tetragonal SrTiO3 (I4/mcm), Cu on Ti's site, charge -2, spin 1/2, about C1 symmetry, nucleus: Cu with 6 O at 1.98 to 2.11 Å, part of the defect and with the most spin
functional: PBEsol on HSE06 geometries
remark: not checked against measurements; some of the distortion may be the host's own
quadrupole coupling eQVzz/h of ⁶³Cu: -105 MHz

anatase TiO2 (I41/amd), Cu on Ti's site, charge -2, spin 1/2, about C2v symmetry, nucleus: Cu with 6 O at 1.95 to 2.32 Å, part of the defect and with the most spin
functional: PBEsol on HSE06 geometries
remark: not checked against measurements
quadrupole coupling eQVzz/h of ⁶³Cu: 93.4 MHz

monoclinic gallium(III) oxide, substitutional Cu impurity at the Ga site, charge +1, spin 3/2, on the Ga site with 6 O at a mean 2.00 Å, about Cs symmetry, nucleus: Cu with 6 O at 1.94 to 2.03 Å, part of the defect and with the most spin
functional: PBEsol on HSE06 geometries
remark: not checked against measurements; not a gapped ground state in this method
quadrupole coupling eQVzz/h of ⁶³Cu: -5.79 MHz

baddeleyite-type hafnia, interstitial Cu, charge +2, spin 1/2, about Ci symmetry, nucleus: Cu with 4 O at 1.90 to 1.91 Å and 2 Hf at 2.55 Å, part of the defect and with the most spin
functional: r2SCAN on HSE06 geometries
remark: not checked against measurements
quadrupole coupling eQVzz/h of ⁶³Cu: 8.56 MHz

HZO (HfZrO₄) (Pc, No. 7), substitutional Cu impurity at the Hf site, polar orthorhombic phase, Hf and Zr in alternate (001) planes, charge 0, spin 3/2, about C1 symmetry, nucleus: Cu with 6 O at 1.96 to 2.17 Å, part of the defect and with the most spin
functional: DD-PBE0 on HSE06 geometries
remark: not checked against measurements; a lower, rearranged state exists
quadrupole coupling eQVzz/h of ⁶³Cu: -8.07 MHz

4H-SiC (P63mc), Cu on Si's site, 4H polytype, charge +1, spin 1, on the hexagonal site of Si, about C1 symmetry, nucleus: Cu with 4 C at 2.00 to 2.02 Å, part of the defect, 2.01 Å from the atom with the most spin
functional: DD-PBE0 on HSE06 geometries
remark: not checked against measurements
quadrupole coupling eQVzz/h of ⁶³Cu: -39.0 MHz

α-quartz silica, N-Cu pair (N_{O}–Cuᵢ), charge +2, spin 1, about C1 symmetry, nucleus: Cu with 1 N at 1.85 Å and 2 O at 1.91 to 2.21 Å, part of the defect, 1.85 Å from the atom with the most spin
functional: r2SCAN on HSE06 geometries
remark: not checked against measurements
quadrupole coupling eQVzz/h of ⁶³Cu: -36.0 MHz

bixbyite indium(III) oxide (Ia3̄, No. 206), substitutional Cu impurity at the In site, charge 0, spin 1, on the In site with 6 O at a mean 2.18 Å, about S6 symmetry, nucleus: Cu with 6 O at 2.05 to 2.06 Å, part of the defect and with the most spin
functional: DD-PBE0 on HSE06 geometries
remark: not checked against measurements
quadrupole coupling eQVzz/h of ⁶³Cu: 4.77 MHz